orthorhombic Cu3Ge was studied in DFT-PBE, where its electronic DOS in a window of about ±0.2 eV centered on the Fermi energy equals 0.281 states/eV per atom.
Within DFT-PBEsol, Ta3WMo2 in Amm2 (-1.5% axial strain in the [010] direction) is found to have an electronic DOS in a window of about ±0.2 eV centered on the Fermi energy of 0.668 states/eV per atom, an energy difference ΔE with respect to the unstrained lattice of 2.608 meV/atom and an applied uniaxial stress (σ > 0 for tension) of -3.089 GPa.
WRe7 in Pmmm was studied in DFT-PBEsol, where its electronic DOS in a window of about ±0.2 eV centered on the Fermi energy equals 0.810 states/eV per atom.
Within WC, Ag5CuSn2 in Pmm2 is found to have an electronic DOS in a window of about ±0.2 eV centered on the Fermi energy of 0.271 states/eV per atom.
ScB3N4 in P-6m2 was studied in r²SCAN+rVV10, where its electronic DOS in a window of about ±0.2 eV centered on the Fermi energy equals 0.143 states/eV per atom.
Within DFT-PBEsol, SnSi3C2Ge2 in Amm2 (at 3 GPa) is found to have an electronic DOS in a window of about ±0.2 eV centered on the Fermi energy of 0.210 states/eV per atom.
Within DFT-PBEsol, IrCo3 in Cmmm is found to have an electronic DOS in a window of about ±0.2 eV centered on the Fermi energy of 1.375 states/eV per atom, a ⟨v_F⟩ of 3.041 10⁵ m/s, an electron spin polarization in an energy window around E_F of -28.99 % and a highest spin moment of any atom of 1.791 μ_B.
Within r²SCAN+rVV10, Cr2PGe in P-6m2 is found to have an electronic DOS in a window of about ±0.2 eV centered on the Fermi energy of 0.615 states/eV per atom and a ⟨v_F⟩ of 2.437 10⁵ m/s.